First-principles data

Calculations on Ca2MgNi4Al3 (space group P-4m2) with MACE-MPA-0 (machine-learned potential) (remark: without LO-TO splitting) yield a highest phonon wavenumber at q = 0 (without LO–TO splitting) of 306 cm⁻¹.
Calculations on Fe2MnB2 (space group P4/mbm) with SevenNet-0 (machine-learned potential) (remark: doubtful: it relaxed to a cell whose proportions differ from the given one's by over 8%; without LO-TO splitting) yield a highest phonon wavenumber at q = 0 (without LO–TO splitting) of 815 cm⁻¹.
With PET-OMat-S (machine-learned potential), we obtain for C15 UIr2 (remark: without LO-TO splitting) a highest phonon wavenumber at q = 0 (without LO–TO splitting) of 245 cm⁻¹.
Calculations on LaOsAl4 (space group Pmma) with PET-OMat-S (machine-learned potential) (remark: without LO-TO splitting) yield a highest phonon wavenumber at q = 0 (without LO–TO splitting) of 469 cm⁻¹.
Calculations on NaGeP (space group R3m) with PET-OMat-S (machine-learned potential) (remark: without LO-TO splitting) yield a highest phonon wavenumber at q = 0 (without LO–TO splitting) of 362 cm⁻¹.
Calculations on Ru3CuAl4 (space group P2/m) with MACE-MPA-0 (machine-learned potential) (remark: without LO-TO splitting) yield a highest phonon wavenumber at q = 0 (without LO–TO splitting) of 336 cm⁻¹.
With SevenNet-l3i5 (machine-learned potential), we obtain for La3O (space group P6322) (remark: without LO-TO splitting) a highest phonon wavenumber at q = 0 (without LO–TO splitting) of 261 cm⁻¹.
Calculations on Al2SeS (space group R3m) with rev-vdW-DF2 (remark: without LO-TO splitting) yield a highest phonon wavenumber at q = 0 (without LO–TO splitting) of 466 cm⁻¹.
Calculations on CoAuSn6 (space group R-3) with SevenNet-0 (machine-learned potential) (remark: without LO-TO splitting) yield a highest phonon wavenumber at q = 0 (without LO–TO splitting) of 200 cm⁻¹.
Calculations on Cs2BiSbO4 (space group C2) with GGA-PBEsol (remark: without LO-TO splitting) yield a highest phonon wavenumber at q = 0 (without LO–TO splitting) of 589 cm⁻¹.
Calculations on Cu2NiSn (space group P4/mmm) (-4.5% [110] uniaxial strain) with CHGNet 0.3.0 (machine-learned potential) (remark: without LO-TO splitting) yield a highest phonon wavenumber at q = 0 (without LO–TO splitting) of 226 cm⁻¹.
Calculations on TaRuCoNi (space group Pmmm) with GGA-PBEsol (remark: without LO-TO splitting) yield a highest phonon wavenumber at q = 0 (without LO–TO splitting) of 262 cm⁻¹.
Calculations on UCoSb2 (space group P4/nmm) with GGA-PBEsol (remark: not the ground state; without LO-TO splitting) yield a highest phonon wavenumber at q = 0 (without LO–TO splitting) of 207 cm⁻¹.
With MACE-MPA-0 (machine-learned potential), we obtain for lanthanum diphosphide (LaP2) (space group Fm-3m) (remark: without LO-TO splitting) a highest phonon wavenumber at q = 0 (without LO–TO splitting) of 200 cm⁻¹.
With DFT-LDA, we obtain for GaAlTe2 (space group P-6m2) (remark: without LO-TO splitting) a highest phonon wavenumber at q = 0 (without LO–TO splitting) of 436 cm⁻¹.
Calculations on BaCa3Te4 (space group Cmmm) with MACE-MPA-0 (machine-learned potential) (remark: without LO-TO splitting) yield a highest phonon wavenumber at q = 0 (without LO–TO splitting) of 187 cm⁻¹.